DFT results

We ran LAK + Boltzmann transport with a constant mean free path on LuNiGa4 (Cmcm) (r2SCAN-optimized geometry with lattice parameters a < c < b) (remark: the same calculation in r2SCAN missed its lab check; so anisotropic that a polycrystal's value can lie far from the mean) and found that its ordinary weak-field Hall coefficient at 295 K (negative if electron-like) (field along a) is 1.08 ×10⁻¹⁰ m³/C, its ordinary weak-field Hall coefficient at 295 K (negative if electron-like) (field along b) is 2.33 ×10⁻¹⁰ m³/C, its ordinary weak-field Hall coefficient at 295 K (negative if electron-like) (field along c) is 1.45 ×10⁻¹⁰ m³/C and its ordinary weak-field Hall coefficient at 295 K (negative if electron-like) (averaged over directions) is 1.62 ×10⁻¹⁰ m³/C.
We ran r2SCAN + Boltzmann transport with a constant relaxation time on Cu3Sn (P6_3/mmc) (r2SCAN-relaxed structure) (remark: this method missed its lab check on Hall coefficients for a constant mean free path) and found that its ordinary weak-field Hall coefficient at 295 K (negative if electron-like) (field along a) is 1.14 ×10⁻¹⁰ m³/C, its ordinary weak-field Hall coefficient at 295 K (negative if electron-like) (field along c) is 0.802 ×10⁻¹⁰ m³/C and its ordinary weak-field Hall coefficient at 295 K (negative if electron-like) (averaged over directions) is 1.03 ×10⁻¹⁰ m³/C.
We ran r2SCAN + Boltzmann transport with a constant relaxation time on CaRhIn (Pnma) (at the r2SCAN equilibrium geometry, lattice constants ordered b < a < c) (remark: this method missed its lab check on Hall coefficients for a constant mean free path; a component's sign depends on the scattering that is assumed) and found that its ordinary weak-field Hall coefficient at 295 K (negative if electron-like) (field along a) is 0.044 ×10⁻¹⁰ m³/C, its ordinary weak-field Hall coefficient at 295 K (negative if electron-like) (field along b) is -3.84 ×10⁻¹⁰ m³/C, its ordinary weak-field Hall coefficient at 295 K (negative if electron-like) (field along c) is 0.302 ×10⁻¹⁰ m³/C and its ordinary weak-field Hall coefficient at 295 K (negative if electron-like) (averaged over directions) is -1.17 ×10⁻¹⁰ m³/C.
We ran r2SCAN + Boltzmann transport with a constant relaxation time on Zr5Al4 (P63/mcm) (r2SCAN structure) (remark: this method missed its lab check on Hall coefficients for a constant mean free path; so anisotropic that a polycrystal's value can lie far from the mean) and found that its ordinary weak-field Hall coefficient at 295 K (negative if electron-like) (field along a) is -1.65 ×10⁻¹⁰ m³/C, its ordinary weak-field Hall coefficient at 295 K (negative if electron-like) (field along c) is 13.9 ×10⁻¹⁰ m³/C and its ordinary weak-field Hall coefficient at 295 K (negative if electron-like) (averaged over directions) is 3.52 ×10⁻¹⁰ m³/C.
We ran PBEsol + Boltzmann transport with a constant relaxation time on NaHg2 (P6/mmm) (r2SCAN-relaxed structure) (remark: the same calculation in r2SCAN missed its lab check on Hall coefficients for a constant mean free path; the lattice has imaginary phonons at 295 K in one or more functionals; a component's sign depends on the scattering that is assumed) and found that its ordinary weak-field Hall coefficient at 295 K (negative if electron-like) (field along a) is -0.673 ×10⁻¹⁰ m³/C, its ordinary weak-field Hall coefficient at 295 K (negative if electron-like) (field along c) is -0.161 ×10⁻¹⁰ m³/C and its ordinary weak-field Hall coefficient at 295 K (negative if electron-like) (averaged over directions) is -0.502 ×10⁻¹⁰ m³/C.
We ran HSE06 + Boltzmann transport with a constant mean free path on HfNi4As2 (P4_2/mnm) (r2SCAN-relaxed structure) (remark: the same calculation in r2SCAN missed its lab check) and found that its ordinary weak-field Hall coefficient at 295 K (negative if electron-like) (field along a) is -0.031 ×10⁻¹⁰ m³/C, its ordinary weak-field Hall coefficient at 295 K (negative if electron-like) (field along c) is 3.44 ×10⁻¹⁰ m³/C and its ordinary weak-field Hall coefficient at 295 K (negative if electron-like) (averaged over directions) is 1.13 ×10⁻¹⁰ m³/C.
We ran r2SCAN + Boltzmann transport with a constant relaxation time on CsCl-type LuZn (r2SCAN-relaxed structure) (remark: this method missed its lab check on Hall coefficients for a constant mean free path; the mean Hall coefficient's sign depends on the scattering that is assumed) and found that its ordinary weak-field Hall coefficient at 295 K (negative if electron-like) is 0.989 ×10⁻¹⁰ m³/C.
We ran r2SCAN + Boltzmann transport with a constant relaxation time on B2 TiRh (Pm-3m) (r2SCAN-relaxed structure) (remark: this method missed its lab check on Hall coefficients for a constant mean free path; the lattice has imaginary phonons at 295 K in one or more functionals) and found that its ordinary weak-field Hall coefficient at 295 K (negative if electron-like) is -0.736 ×10⁻¹⁰ m³/C.